Simulation summary

DFT (PBE) predicts that Pb2BiPO6 in P4/mmm (on the lattice of Pb2BiVO6) has a total density of states (TDOS) at E_F of 0.167 states/eV per atom.

DFT (PBE) gives TiVCN in R3m an electronic density of states near the Fermi level (within about 0.2 eV) of 0.412 states/eV per atom and an average v_F of 4.379 10⁵ m/s.

SevenNet-0 (machine-learned potential) gives WMoSi4 in P2 (under biaxial strain of +1.6% in the (010) plane, other dimensions fixed) a strain-induced change in total energy of 9.451 meV atom⁻¹ and an average of the two in-plane principal stresses (tension taken as positive) of 6.648 GPa.

SCAN predicts that TaC in P-6m2 (in the unit cell of TaN) has an electronic density of states near the Fermi level (within about 0.2 eV) of 0.679 states/eV per atom and an average v_F of 4.404 10⁵ m/s.

DFT (PBEsol) predicts that Fe2RhCo in Cmmm (+1.5% biaxial strain in the (100) plane) has a net magnetization of 2.09 Bohr magnetons per atom.

DFT-LDA predicts that Ta4Co7Cu in C2/m ((100) in-plane biaxial strain of -0.5%) has an electronic density of states near the Fermi level (within about 0.4 eV) of 1.347 states/eV per atom.

SevenNet-l3i5 (machine-learned potential) predicts that LiSrGaP2 in I-4m2 (under uniaxial strain of +2% in the [110] direction) has a strain-induced change in total energy of 1.338 meV atom⁻¹ and a uniaxial stress σ (positive in tension) of 1.048 GPa.

DFT (PBE) gives CdHgZn2S4 in P3m1 ((0001) in-plane biaxial strain of -3%) an electron effective mass of 0.10 m_e.